| crystal | symmetry | system | measured | functional | remark | result |
|---|---|---|---|---|---|---|
| LaAuTe2 | Pnnm | - | - | evGW0@r2SCAN | - | theoretical smallest direct gap 2.111 eV |
| Ti3CrN4 | Pm-3m | - | - | BEEF-vdW | - | Poisson's ratio (Hill average) 0.232; longitudinal speed of sound in a polycrystal 9.385 km/s; transverse speed of sound in a polycrystal 5.545 km/s; elastic Debye temperature 864.6 K |
| Cr2B | I4/mcm | - | - | DFT (PBEsol) | - | density of states within about 0.4 eV of the Fermi level 0.821 states/eV per atom |
| Al2AsSb | P-4m2 | - | - | HSE06 hybrid DFT | - | bulk modulus 65 GPa |
| MnCoAl | P4/nmm | - | - | r2SCAN meta-GGA | - | density of states within about 0.2 eV of the Fermi level 0.645 states/eV per atom; spin polarisation near the Fermi level -17.07 %; largest spin moment on one atom 1.648 μB |
| ReO3-type scandium fluoride | - | - | - | GW (G0W0 from HSE06) | - | theoretical band gap 11.8 eV |
| Pb2YSbO6 | C2/m, No. 12 | strained +4.5% in shear between [001] and [010] | - | r2SCAN meta-GGA | - | lowest optical phonon at the zone centre (negative if imaginary) -51.41 cm⁻¹ |
| Zn3PbTeSe3 | Pm, No. 6 | - | - | AM05 | - | volume 27 Å³ per atom |
| barium disulfide | I4/mcm, No. 140 | - | - | DFT (PBEsol) | - | lowest optical phonon at the zone centre (negative if imaginary) -36.41 cm⁻¹ |
| MgCa2AsSb | Cmc21, No. 36 | at a pressure of 2 GPa | - | r2SCAN meta-GGA | - | volume 27 Å³ per atom |
| Y4CaBaO8 | F-43m, No. 216 | - | - | DFT (PBEsol) | - | mean electronic relative permittivity 3.886; long-wavelength refractive index (mean over directions) 1.971; birefringence (extraordinary less ordinary index) 0.000 |
| ZnMg5SSe2Te3 | Pm, No. 6 | - | - | DFT (PBEsol) | - | hole mass (harmonic mean over directions) 0.669 m_e; shear modulus (Hill average) 14.48 GPa; Young's modulus (Hill average) 39.08 GPa; highest zone-centre vibration of the computed cell 317.5 cm⁻¹; energy of mixing from Zn6SSe2Te3 and Mg6SSe2Te3 in the Pm structure 18.46 meV/atom; Poisson's ratio (Hill average) 0.349 |
| InScO3 | R3c | - | - | DFT (PBEsol) | - | volume 12 Å³ per atom |
| Ba3Cu2O5 | Immm | - | - | r2SCAN meta-GGA | - | lattice constant a 3.809 Å; lattice constant b 4.066 Å; lattice constant c 20.96 Å; density 6.334 g/cm³; mean distance to the nearest neighbour 2.183 Å |
| Cd3Mg2S4Se | R3m, No. 160 | (10-10) plane strained biaxially by -1.5% | - | DFT (PBEsol) | - | energy relative to the unstrained cell 2.688 meV/atom; mean in-plane stress, positive in tension -1.164 GPa |
| selenium dioxide | Ima2, No. 46 | - | SeO2 (P42/mbc): formation enthalpy = -225.4 kJ/mol, or -0.7787 eV/atom (298 K) | HSE06 hybrid DFT | doubtful: it includes the strain energy of another functional's geometry | energy of formation -0.5 eV per atom |